Simulation summary

Q: What does ωB97M-V//ωB97X-D3(BJ) give for gaseous n-Si4H10 (name: tetrasilane) (remark: not checked against measurements)?
A: The negative-ion vertical detachment energy is 1.02 eV.

Task: estimate the HISS result for a Cu substitutional on Ga in wurtzite GaN (net spin 3 μB at charge +1 and 2 μB at charge 0) (remark: such values missed their lab check).
Answer: reorganisation energy λ for q = +1, starting at the q = 0 equilibrium geometry 0.51 eV, Huang–Rhys factor in charge state +1, starting from the geometry of charge state 0 15, effective vibrational energy ħΩ of the charge +1 state along the +1/0 configuration coordinate 28 meV, reorganisation energy λ for q = 0, starting at the q = +1 equilibrium geometry 0.44 eV, Huang–Rhys factor in charge state 0, starting from the geometry of charge state +1 14 and effective vibrational energy ħΩ of the charge 0 state along the +1/0 configuration coordinate 24 meV

Q: What does r2SCAN-D4/SMD//B3LYP-D4 with 12 explicit outer waters give for the ionic dissociation of C2H8O7P2 in liquid H2O yielding C2H7O7P2⁻ + H⁺ (ligand, in any protonation state: 1-hydroxyethane-1,1-diphosphonate) (remark: the method's mean absolute error on like measurements is 2.0 log units)?
A: The −log Ka at 25 °C is 2.3.

Q: What does transition-state theory on optB88-vdW//r2SCAN+rVV10 give for the reaction O-H* + MoOF4 → O-MoOF3* + HF on a-WO3 surface (4.1 OH nm⁻²) representing the native oxide of tungsten (1.46 nm² cell, gas at 10 Pa) (remark: r2SCAN+rVV10 missed its lab check on sticking probabilities; an unconfirmed saddle; one patch of a glass that a learned potential made; with estimated vibrations)?
A: The activation energy of the reaction from the adsorbed state, from the local Arrhenius slope at 250 °C is 0.32 eV, the base-10 logarithm of the unimolecular rate constant from the adsorbed state in s⁻¹ at 250 °C is 10.0 and the log10 of the probability of reaction per gas-surface collision at 250 °C is -0.2.

Task: estimate the HSE06 on r2SCAN geometries (VASP) result for substitutional Ge on the Al site at the (111) intrinsic stacking fault in Al1 N1 [F-43m, #216] (charge +1) (remark: not checked against measurements; uncertain by about 0.02 eV from the potential step across the fault).
Answer: dopant segregation energy at the site closest to the fault plane, taken from the side of the polar fault with the lower dopant energy, negative values meaning segregation is favored 0.302 eV and minimum segregation energy over sites near the planar fault, for the side of the polar fault on which the defect has the lower energy, negative if bound to the fault 0.083 eV

Task: estimate the PBEsol on rescaled r2SCAN geometries result for a free-standing (010) slab, 1.17 nm thick, of Ni1 Si1 [Pnma, #62] (7 atomic layers).
Answer: density of states at the Fermi level 0.331 states/(eV atom)

Q: What does HSE06 on r2SCAN geometries give for an O atom (bonded to 4 In; 3.37 Å from the defect) at interstitial H (charge -1; as a hydroxyl; nearest metals In at 2.5 Å, In at 2.8 Å, In at 2.8 Å, Ga at 2.8 Å and Zn at 2.9 Å) in amorphous 10:1:1 indium-gallium-zinc oxide (remark: such values missed their lab check; a learned potential made the glass; it may ionize in a larger cell; metals trap two of the electrons, and in HSE06 such forms are almost never as stable as charge +1; includes a lasting rearrangement of the glass)?
A: The ¹⁷O quadrupole coupling constant (C_Q) is 3.16 MHz.

Task: estimate the rev-vdW-DF2//r2SCAN+rVV10 result for H/m-HfO2(001), hydroxylated, 7.6 bridging OH nm⁻² (coverage 0.95 per nm²) (remark: not checked against measurements).
Answer: ΔE_ads (negative means binding) -0.66 eV and adsorption energy relative to ½ H2 1.77 eV

Q: What does HSE06-D3//r2SCAN+rVV10 give for atomic S adsorbed on clean Si(100)-p(2×2) with buckled dimers (coverage 0.85 per nm²) (remark: the same calculation in r2SCAN+rVV10 missed its lab check)?
A: The ΔE_ads (negative means binding) is -4.90 eV.

Q: What does DFT-PBEsol give for a 4-atom Rh cluster on TiN(111), with a full layer of O in the places of the next N, and H on one O in three (lowest form found, unreacted with the surface) (remark: the same calculation in r2SCAN+rVV10 missed its lab check; rests on an intact structure that is metastable against reacting with the surface; an idealized termination)?
A: The −E_form per atom of the adsorbed cluster, relative to isolated adatoms (positive = stable) is 1.22 eV, the E_(N−1) + E1 − EN (adsorbed clusters and isolated adatom) is 2.41 eV, the formation energy per atom with respect to bulk metal is 2.95 eV, the average binding energy per atom of the supported cluster, free-atom reference (positive = bound) is 3.72 eV and the dissociation energy into adsorbed 2-atom and 2-atom clusters is 3.31 eV.

Task: estimate the r2SCAN+rVV10 with HSE06 band edges result for a Mg substitutional on Hf in 1T-HfS2 [P-3m1, #164] (in the growth that favours it most, with chemical potentials relative to the elements of -3.24 eV for Mg and -5.1 eV for Hf) (remark: not checked against measurements).
Answer: E_form at the VBM (q = 0) 2.40 eV and E_form at the VBM (q = -2) 3.18 eV

Task: estimate the DFT-r2SCAN result for one oxygen atom introduced into the amorphous WN structure (in one cell, at the highest saddle of the easiest endless path, with nearby atoms W 2.02, W 2.10, W 2.16, W 2.28 Å away) (remark: a learned potential made the glass; no mode is imaginary here, as the unstable one also moves the host).
Answer: O vib. freq. (lowest of 3, fixed host) 394 cm^-1, second-highest of the three vibrational frequencies of O in the frozen host 510 cm^-1 and O vibrational frequency (frozen host, highest of three modes) 570 cm^-1

Task: estimate the PBE0-D3(BJ) result for gaseous As(NEt2)3.
Answer: molecular dipole 0.50 D, orbital energy of the HOMO -5.53 eV, calculated HOMO/LUMO gap, ΔEH-L 5.31 eV, zero-point correction 1098.5 kJ mol⁻¹, standard-state entropy at 298 K 643 J/(mol K) and harmonic frequency of the strongest IR band 3122 cm^-1

Q: What does harmonic transition-state theory on rev-vdW-DF2 give for the splitting of CH3C(C)C(CH2)CH2* into CH2CCH2* and CH3CC* on the RuAl(100) surface with aluminum as the outermost layer (remark: this method missed its lab check on barriers)?
A: The log10(k1/s⁻¹), forward step, T = 200 °C is -3.5, the log10(k1/s⁻¹), forward step, T = 300 °C is -0.5, the log10(k1/s⁻¹), forward step, T = 400 °C is 1.6 and the log10 of the reverse rate constant in s⁻¹ at 300 °C, per site at unit coverages is 2.6.

Q: What does ωB97M-V//ωB97X-D3(BJ) give for gaseous [AlF3]2 (name: aluminium trifluoride dimer)?
A: The F 2p character of the vertically ionized orbital is 99 % and the r_rms of the orbital vacated on vertical ionisation is 2.6 Å.

Q: What does DFT-HSE06 give for Zn on In's site in InGaZnO4 [P2/m] (with its cations ordered, in its lowest form at each charge) (remark: the supercell may bias an open shell's anisotropy; it may have changed its form; not checked against measurements)?
A: The E_form(ε_biax = +2%) − E_form(ε_biax = 0), (001) plane, q = +1, EF = EV is 135 meV.

Q: What does DFT (LDA) give for zinc- and hafnium-codoped wurtzite AlN, with 8.33% and 8.33% of cation sites occupied, respectively ((0001) film at +2% biaxial strain, one quasi-random Al40Zn4Hf4N48 cell) (remark: not checked against measurements)?
A: The lattice parameter a is 3.206 Å and the c is 4.887 Å.

Task: estimate the HSE06 on r2SCAN+rVV10 geometries result for SnS-structured monolayer GeS (at +2% strain along the zigzag axis with the other axis held, in a form with no polar shift, on the polar form's lattice) (remark: not checked against measurements).
Answer: energy measured from that of the polar phase 795.37 meV per 4-atom cell

Task: estimate the r2SCAN+rVV10 result for the ligand transfer F* + SiCl2(CH3)2 → Cl* + SiFCl(CH3)2, which hands Cl to a top Zn atom (originally bonded to 4 F and 1 O) on fluorine-passivated wurtzite ZnO(10-10) with 11.9 fluorine atoms per nm² (1.34 nm² cell) (remark: the surface is metastable, as it has a lower form).
Answer: length of the Cl–Zn bond formed in the reaction, in the product geometry 2.29 Å

Task: estimate the HSE06 on r2SCAN geometries result for an O atom (neighbours Ga at 1.84 Å (which has 3 O), Ga at 1.92 Å (5 O), In at 2.21 Å (6 O); 2.84 Å from the defect) at an O vacancy (charge +1; the missing O was bonded to 1 Ga and 2 Zn; nearest metals Ga at 1.8 Å, Zn at 2.0 Å, Zn at 2.4 Å, Zn at 3.5 Å and Zn at 3.7 Å) in amorphous 1:1:2 indium-gallium-zinc oxide (remark: a learned potential made the glass; this form is never the stable one in HSE06).
Answer: l = 0 component of the spin population in the atom's PAW augmentation sphere 0.008 electrons and spin-up minus spin-down p occupancy of the atom's PAW sphere 0.060 electrons

Q: What does ωB97M-V//ωB97X-D3(BJ) give for gaseous Nb(NtBu)Cl (name: (tert-butylimido)chloroniobium) (remark: not checked against measurements; a ground state's spin is unsure)?
A: The electron affinity E(optimized neutral) − E(optimized anion) is 1.41 eV and the negative-ion vertical detachment energy is 1.73 eV.

Q: What does PBE0-D3(BJ)/SMD//B3LYP-D4 with 12 explicit outer waters give for the aqueous ligand exchange [Bi(H2O)8]³⁺ + C2H6O7P2²⁻ → [Bi(C2H6O7P2)(H2O)6]⁺ + 2 H2O (ligand, in any protonation state: 1-hydroxyethane-1,1-diphosphonate) (remark: the same calculation in ωB97M-V/SMD missed its lab check; the method's mean absolute error on like measurements is 2.2 log units)?
A: The log10 of the complex formation constant at 25 °C is 10.4.

Task: estimate the a collision-limit estimate on ωB97M(2)//PBE0-D3(BJ) result for the gas-phase reaction As(NiPr2)3 → As(NiPr2)2 + NiPr2 (remark: not checked against measurements).
Answer: log10(k∞,max/s⁻¹) at 200 °C -0.7, log10(k∞,max/s⁻¹) at 300 °C 3.3 and log10(k∞,max/s⁻¹) at 400 °C 6.0

Task: estimate the r2SCAN on r2SCAN+rVV10 geometries result for an Al atom (in AlCl2; bonded to 2 Cl, and to 3 Rh of the surface) of reacted AlCl3 (split into AlCl2 (on Rh) and Cl (on Rh)) on adsorbate-free Rh(111) (coverage 1.01 per nm²) (remark: other products may be lower).
Answer: atoms-in-molecules (AIM) charge on Al in the ground state 2.15 e, final-state Bader charge of Al, including the core-hole charge 1.55 e and number of electrons gained by the adsorbate on core-hole formation from Bader analysis, which overestimates the charge transfer 1.41

Q: What does HSE06 (partly with r2SCAN force constants) + T-matrix and Boltzmann transport give for Ti on Ga's site in β-Ga2O3 [C2/m] (octahedral Ga site, charge +1, no free-carrier scattering, 1e20 defects/cm³) (remark: the same calculation in r2SCAN missed its lab check on dopants that give free carriers; the defect's scattering is probably a little low; the change in the bonds probably reaches beyond the atoms calculated)?
A: The mode-averaged phonon-defect scattering rate at ν = 1.5 THz is 0.34 ns⁻¹, the mode-averaged phonon-defect scattering rate at ν = 2 THz is 1.6 ns⁻¹, the mode-averaged phonon-defect scattering rate at ν = 3 THz is 7.4 ns⁻¹, the mode-averaged phonon-defect scattering rate at ν = 4 THz is 33 ns⁻¹ and the mode-averaged phonon-defect scattering rate at ν = 6 THz is 30 ns⁻¹.

Q: What does CCSD(T)//ωB97X-D3(BJ) give for electron-impact ion-pair formation from gas-phase NiCl2(AsH3) producing NiCl2⁻ and AsH3⁺ (remark: not checked against measurements)?
A: The thermochemical threshold at 0 K is 7.28 eV.

Task: estimate the harmonic transition-state theory on optB88-vdW//rev-vdW-DF2 result for CH3CHC(C)O* + O* → CH2CHC(C)O* + OH* on Mo(321) (remark: the same calculation in rev-vdW-DF2 missed its lab check on barriers).
Answer: log10(kf/s⁻¹) at 200 °C, per site at unit coverages -0.6, log10(kf/s⁻¹) at 300 °C, per site at unit coverages 1.8, log10(kf/s⁻¹) at 400 °C, per site at unit coverages 3.5 and log10 of the reverse rate constant in s⁻¹ at 300 °C, per site at unit coverages 2.1

Task: estimate the DFT-HSE06 result for a Ge dangling-bond defect (three Si nearest neighbors) near the interface of SiO2 with (001)-oriented relaxed Si0.75Ge0.25 (0.5 Å into the Si0.75Ge0.25 from interface 2, total charge +1, reaction: Ge-H + H in a bond of the channel → bare Ge + H2) (remark: one path at one site in one model; the reactants have a lower arrangement; this method missed its lab check).
Answer: energy of the reaction's starting state measured from an isolated uncharged dangling bond, H2 in vacuum and a hole at the Si0.75Ge0.25 valence-band top 0.10 eV

Q: What does r2SCAN+rVV10 give for the reaction Zr* + 4 F* + 3 Sn(acac)2(g) → Zr vacancy + ZrF(acac)3(g) + 3 SnF(acac)(g) at a top Zr atom (originally bonded to 6 F) on β-ZrF4(100) (1.54 nm² cell) (remark: this method missed its lab check on which materials etch)?
A: The overall reaction energy per atom removed is 2.56 eV.

Q: What does HSE06 on r2SCAN geometries give for an O atom (bonded to 1 In and 3 Zn; 3.69 Å from the defect) at an O vacancy (charge +2; the missing O was bonded to 2 In and 1 Ga; nearest metals Ga at 2.4 Å, In at 2.6 Å, Ga at 3.2 Å, In at 3.3 Å and Zn at 3.4 Å) in amorphous 3:1:2 indium-gallium-zinc oxide (remark: such values missed their lab check; a learned potential made the glass)?
A: The ¹⁷O quadrupole coupling constant (C_Q) is 3.21 MHz.

Q: What does r2SCAN on r2SCAN+rVV10 geometries give for reacted B2H6 (rearranged) on bare (100)-oriented germanium surface with asymmetric dimers in a primitive (2×2) pattern (coverage 0.78 per nm²) (remark: other products may be lower)?
A: The adsorbate-induced vacuum level shift relative to the adsorbate-free surface is 0.32 eV.

Q: What does B2GP-PLYP-D3(BJ)//ωB97X-D3(BJ) give for the gas-phase dissociative ionization e⁻ + InMe2(AsH3) → InMe(AsH3)⁺ + CH3 + 2 e⁻ (remark: not checked against measurements)?
A: The thermochemical threshold at 0 K is 7.91 eV.